{"compound": "SbPTe₃", "space_group": "R3m, #160", "method": "r2SCAN+rVV10", "magnetic moment per atom [μB per atom]": 0.0}
{"compound": "BT2 (BaTi₂O₅)", "space_group": "C2/m, #12", "method": "r2SCAN with independent particles and HSE06's gap, at 589 nm", "Δn at 589 nm (for hν < direct E_g)": 0.046, "real part of the refractive index at 589 nm (provided the direct gap exceeds the photon energy)": 2.25}
{"compound": "Ba2ZnMoO6", "space_group": "Fm-3m", "method": "r²SCAN", "crystal density [g/cm^3]": 6.62, "cohesive energy (E_coh) [eV/atom]": 5.41}
{"compound": "yttrium monotelluride (YTe)", "space_group": "Pm3̄m, #221", "method": "GGA-PBEsol", "enthalpy of formation [eV/atom]": -1.3}
{"compound": "Y₂BP₇O₂₂", "space_group": "R3c, #161", "method": "r²SCAN", "crystal density [g/cm^3]": 2.77, "cohesive energy (E_coh) [eV/atom]": 5.80}
{"compound": "RaBaNb₂O₇", "space_group": "Cmc2₁, #36", "method": "r²SCAN", "magnetic moment per atom [μB per atom]": 0.0}
{"compound": "CaCd(SeCN)4", "space_group": "I-4", "method": "r²SCAN", "magnetic moment per atom [μB per atom]": 0.0}
{"compound": "Li₂RuSi", "space_group": "I4/mmm, #139", "method": "GGA-PBEsol", "V/N [Å^3/atom]": 13}
{"compound": "UO2F2", "space_group": "R-3m", "method": "r2SCAN+rVV10", "computed Kane parameter E_p for the transition across the lowest direct bandgap [eV]": 0.00}
{"compound": "CsAu₂Zn", "space_group": "R3̄m, #166", "method": "r²SCAN", "width of the photon-energy interval showing hyperbolic behaviour [eV]": 0.94, "CIE 1976 a,b chroma": 5, "L*": 83, "red–green coordinate a*": 0.00, "b* color value (+ yellow, − blue)": 5, "lowest plasma energy ħω_p over all polarisations [eV]": 1.45}
{"compound": "Ba2FeH6", "space_group": "Fm-3m", "method": "r²SCAN", "magnetic moment per atom [μB per atom]": 0.0}
{"compound": "strontium hydride iodide (SrHI)", "space_group": "P4/nmm, #129", "system": "gap: HSE06, wavelength: 532, thickness: 500", "method": "r2SCAN with independent particles and HSE06's gap", "electronic contribution to the relative permittivity at the independent-particle level": 3.85}
{"compound": "MgHgIn", "space_group": "Imm2, #44", "method": "r²SCAN", "width of the photon-energy interval showing hyperbolic behaviour [eV]": 0.00, "CIE 1976 a,b chroma": 1, "L*": 92, "red–green coordinate a*": -1, "b* color value (+ yellow, − blue)": -1, "lowest plasma energy ħω_p over all polarisations [eV]": 7.97}
{"compound": "Sr₄As₂O", "space_group": "I4/mmm, #139", "system": "element: Sr", "method": "r2SCAN+rVV10, harmonic", "r2SCAN frequency of the lowest optical mode at Γ (negative values denote imaginary frequencies) [cm⁻¹]": 61, "r2SCAN maximum zone-center phonon frequency without the nonanalytic correction [cm⁻¹]": 367, "DFT (r2SCAN) frequency of the lowest-lying period-doubling lattice mode (imaginary taken as negative) [cm⁻¹]": 28, "r2SCAN most negative phonon frequency (0 if no imaginary modes) [cm⁻¹]": 0, "maximum phonon frequency (r2SCAN) [cm⁻¹]": 459, "mode-averaged phonon frequency ω_avg from the r2SCAN meta-GGA [cm⁻¹]": 142}
{"compound": "Th₃PdBe₂Al₃", "space_group": "P6̄2m, #189", "method": "r²SCAN", "magnetic moment per atom [μB per atom]": 0.0}
{"compound": "Tl₂BiIBr₄", "space_group": "Pnma, #62", "method": "HSE", "computed E_g [eV]": 2.4}
{"compound": "RbMg₄Sb₃", "space_group": "P4/mmm, #123", "method": "r2SCAN+rVV10", "largest principal effective mass of holes [m₀]": 1.03, "splitting between the top two valence bands at the VBM [eV]": 0.45, "smallest splitting between the lowest and next conduction bands near the conduction band minimum [eV]": 0.86, "minimum direct VB1–VB2 splitting near the VBM [eV]": 0.10}
{"compound": "cotunnite (plumbous chloride)", "space_group": "Pnma, #62", "method": "HSE", "computed E_g [eV]": 4.8, "experiment": "band gap 4.86 eV (orthorhombic, 5 K, from n=1 and n=2 excitons, assumed hydrogenic, exciton series)"}
{"compound": "InPb2Bi", "space_group": "R-3m", "method": "r²SCAN", "V/N [Å^3/atom]": 30}
{"compound": "Li₂US₃", "space_group": "C2/m, #12", "method": "time-dependent LDA", "TDDFT principal electron energy-loss peak position [eV]": 17.7}
{"compound": "NaWO3", "space_group": "Im-3", "method": "r²SCAN", "spin polarization of the current (negative for minority spin) [%]": 0.0, "minimum plasma energy ħω_p over all directions [eV]": 5.39, "ħω_p (largest principal component) [eV]": 5.39, "resistivity–mean free path product [10⁻¹⁶ Ω m²]": 13.7, "ρλ figure of merit along the optimum axis [10⁻¹⁶ Ω m²]": 13.7, "ρλ along the worst axis [10⁻¹⁶ Ω m²]": 13.7}
{"compound": "Ba₃Nb₁₆O₂₃", "space_group": "Cmmm, #65", "method": "r²SCAN", "solar absorptance of a flat surface [%]": 60, "luminous transmittance in daylight (200 nm film) [%]": 0.0, "intermediate principal plasma energy normalized to the largest": 0.79, "reflectance at 555 nm [%]": 39, "localized surface plasmon resonance quality factor −ε_1/ε_2 at 555 nm": 0.00, "reflectance difference between polarizations at 555 nm [points]": 6}
{"compound": "KTlCl₂", "space_group": "P4/mmm, #123", "method": "HSE", "computed E_g [eV]": 3.4}
{"compound": "YSnP₂", "space_group": "P4/mmm, #123", "method": "r²SCAN", "crystal density [g/cm^3]": 4.95, "DOS at E_F [per eV per atom]": 0.209}
{"compound": "Lu₂Cr₄GaAl", "space_group": "R3̄m, #166", "method": "r2SCAN+rVV10", "magnetic moment per atom [μB per atom]": 0.0}
{"compound": "ScAu", "space_group": "Pm3̄m, #221", "method": "r²SCAN", "solar absorptance of a flat surface [%]": 41, "localized surface plasmon resonance quality factor −ε_1/ε_2 at 633 nm": 0.53, "reflectance at 633 nm [%]": 48, "luminous transmittance in daylight (10 nm film) [%]": 61, "reflectance difference between polarizations at 633 nm [points]": 0, "intermediate principal plasma energy normalized to the largest": 1}
{"compound": "Pb3SnSe3I2", "space_group": "P3m1", "method": "r2SCAN with spin-orbit coupling", "r2SCAN spin splitting at the valence band maximum [meV]": 33, "r2SCAN-calculated Rashba SOC parameter α of the VB edge [eV Å]": 1.15, "single-axis spin fraction at the valence band edge in r²SCAN [%]": 50, "r2SCAN overall share of valence-band-edge spins along a single axis [%]": 50, "CB-edge spin splitting Δ_c from r2SCAN [meV]": 24}
{"compound": "disilicon hexabromide (SiBr₃)", "space_group": "R3̄, #148", "method": "optB86b-vdW", "computed E_g [eV]": 3.8}
{"compound": "Na₅PbSb", "space_group": "R3m, #160", "method": "r²SCAN", "V/N [Å^3/atom]": 27}
{"compound": "K₂Nb₂Si₃O₁₂", "space_group": "P2₁3, #198", "system": "compare: mixture", "method": "RPBE against the same mixture", "RPBE energy relative to the mixture of competing phases [meV atom⁻¹]": 20}
{"compound": "LaRhIn5", "space_group": "P4/mmm", "method": "r²SCAN", "highest Γ-point phonon frequency without LO–TO splitting [cm⁻¹]": 179, "lowest optical phonon frequency [cm⁻¹]": 64, "frequency ω for in-phase motion of lanthanum and its periodic copies [cm⁻¹]": 118}
{"compound": "TlCuI₂", "space_group": "I4̄m2, #119", "method": "r2SCAN+rVV10", "largest principal effective mass of holes [m₀]": 2.00, "splitting between the top two valence bands at the VBM [eV]": 0.00, "smallest splitting between the lowest and next conduction bands near the conduction band minimum [eV]": 0.56, "smallest separation ΔE_min to the next band for near-edge hole states [eV]": 0.00}